Task: estimate the r²SCAN result for W on the Sb site (W_Sb) (5-fold site) in stibnite Sb2S3 [Pnma] (1-in-16 replacement).
Answer: net spin magnetic moment per cell 3 Bohr magnetons and maximum atom-resolved spin moment 1.633 Bohr magnetons

Task: estimate the WC result for a neutral missing Cs atom (V_Cs) (4-fold site) in Cs4NiAs2 [R-3m] (supercell of 28 atoms).
Answer: net spin magnetic moment per cell 7 Bohr magnetons and maximum atom-resolved spin moment 0.837 Bohr magnetons

Task: estimate the optB86b-vdW result for a neutral missing K atom (V_K) (next to 1 Cl and 5 H) in K4H3Cl [Cmmm] (supercell of 48 atoms).
Answer: net spin magnetic moment per cell 1 Bohr magnetons and maximum atom-resolved spin moment 0.049 Bohr magnetons

Task: estimate the DD-RSH-CAM result for S on the F site (S_F) in Rb2CaZnF6 [Fm-3m] (1-in-24 replacement).
Answer: net spin magnetic moment per cell 1 Bohr magnetons

Task: estimate the vdW-DF-cx result for Se on the Li site (Se_Li) in ilmenite-type LiNbO3 [R-3] (1-in-8 replacement).
Answer: net spin magnetic moment per cell 1 Bohr magnetons and maximum atom-resolved spin moment 0.456 Bohr magnetons

Task: estimate the HLE17 result for F on the O site (F_O) (next to 3 Bi) in MgBi4O8 [P-1] (doped with 6.25% fluorine).
Answer: net spin magnetic moment per cell 1 Bohr magnetons and maximum atom-resolved spin moment 0.197 Bohr magnetons

Task: estimate the GGA-PBEsol result for a neutral Ca vacancy (5-fold site) in Ca3NbN3 [Cmcm] (28-atom cell) (remark: doubtful: the moment doesn't fit the electron count, so bands are partly filled on this k-mesh).
Answer: net spin magnetic moment per cell 0.667 Bohr magnetons and maximum atom-resolved spin moment 0.083 Bohr magnetons

Task: estimate the GGA-PBEsol result for Cr on the Zr site (Cr_Zr) in cubic perovskite BaZrO3 (doped with 25% chromium).
Answer: net spin magnetic moment per cell 2 Bohr magnetons and maximum atom-resolved spin moment 1.734 Bohr magnetons

Q: What does DFT-LDA give for Pd on the In site (Pd_In) (site 2 of 2) in 3R-InSe (1-in-14 replacement)?
A: The net spin magnetic moment per cell is 0.954 Bohr magnetons and the maximum atom-resolved spin moment is 0.292 Bohr magnetons.

Q: What does MS0 give for a neutral H interstitial (H_i) in K3BiAs6Se12 [P-3] (supercell of 44 atoms)?
A: The net spin magnetic moment per cell is 1 Bohr magnetons and the maximum atom-resolved spin moment is 0.178 Bohr magnetons.

Task: estimate the HSE result for Pb on the In site (Pb_In) in In6Ga2PtO8 [Fm-3m] (1-in-12 replacement) (remark: doubtful).
Answer: net spin magnetic moment per cell 0.000 Bohr magnetons and maximum atom-resolved spin moment 0.000 Bohr magnetons

Q: What does TM give for Bi on the Tc site (Bi_Tc) in SrTcO3 [C2/m] (1-in-6 replacement)?
A: The net spin magnetic moment per cell is 0.001 Bohr magnetons and the maximum atom-resolved spin moment is 0.000 Bohr magnetons.

Task: estimate the r²SCAN result for Al on the Ge site (Al_Ge) in GeO2 [I-4] (1-in-12 replacement).
Answer: net spin magnetic moment per cell 1 Bohr magnetons and maximum atom-resolved spin moment 0.418 Bohr magnetons

Q: What does GGA-PBEsol give for Cd on the Ag site (Cd_Ag) in AgNCO [R-3] (doped with 8.33% cadmium) (remark: doubtful: the cell isn't fully relaxed)?
A: The net spin magnetic moment per cell is 1 Bohr magnetons and the maximum atom-resolved spin moment is 0.170 Bohr magnetons.

Task: estimate the AM05 result for neutral antisite Sb on the Mn sublattice (Sb_Mn) in LiMnSb [P4/nmm] (supercell of 24 atoms).
Answer: net spin magnetic moment per cell 4 Bohr magnetons and maximum atom-resolved spin moment 3.949 Bohr magnetons

Q: What does r²SCAN+D3(BJ) give for Zn substituting for Sb in a sheet of SbBO3 (1 in 6)?
A: The net spin magnetic moment per cell is 1 Bohr magnetons and the maximum atom-resolved spin moment is 0.172 Bohr magnetons.

Task: estimate the HSE result for Mn on the Sc site (Mn_Sc) in AlB2-type ScB2 (1-in-8 replacement) (remark: doubtful).
Answer: net spin magnetic moment per cell 3.466 Bohr magnetons

Q: What does DFT-LDA give for neutral antisite Ca on the Sb sublattice (Ca_Sb) in pyrochlore Ca2Sb2O7 (supercell of 44 atoms) (remark: doubtful: a missing or small moment may come from starting with too little spin, or none)?
A: The net spin magnetic moment per cell is 0.000 Bohr magnetons and the maximum atom-resolved spin moment is 0.000 Bohr magnetons.

Q: What does r²SCAN give for Ti on the Al site (Ti_Al) (site 3 of 5) in InAl5Sb6 [Pm] (1-in-10 replacement)?
A: The net spin magnetic moment per cell is 1 Bohr magnetons and the maximum atom-resolved spin moment is 0.963 Bohr magnetons.

Q: What does vdW-DF2 give for a neutral missing Fe atom (V_Fe) in cryolite-type Na3FeF6 (supercell of 40 atoms)?
A: The net spin magnetic moment per cell is 6 Bohr magnetons and the maximum atom-resolved spin moment is 1.670 Bohr magnetons.

Q: What does GGA-PBEsol give for a neutral missing Ga atom (V_Ga) (site 3 of 3) in Ga3Al3P4As2 [Cm] (supercell of 36 atoms) (remark: doubtful: the moment doesn't fit the electron count, so bands are partly filled on this k-mesh)?
A: The net spin magnetic moment per cell is 0.811 Bohr magnetons and the maximum atom-resolved spin moment is 0.153 Bohr magnetons.

Q: What does GGA-PBEsol give for a neutral Cu interstitial (Cu_i) in NiPtF6 [R-3] (supercell of 32 atoms)?
A: The net spin magnetic moment per cell is 7 Bohr magnetons and the maximum atom-resolved spin moment is 1.565 Bohr magnetons.

Task: estimate the TASK result for a neutral H interstitial (H_i) in ordered Mg0.5Cd0.5S0.5Se0.5 [P3m1] (supercell of 48 atoms).
Answer: net spin magnetic moment per cell 1 Bohr magnetons and maximum atom-resolved spin moment 0.173 Bohr magnetons

Q: What does GGA-PBEsol give for Si on the Te site (Si_Te) in zinc-blende CdTe (doped with 12.5% silicon) (remark: doubtful)?
A: The net spin magnetic moment per cell is 0.295 Bohr magnetons and the maximum atom-resolved spin moment is 0.044 Bohr magnetons.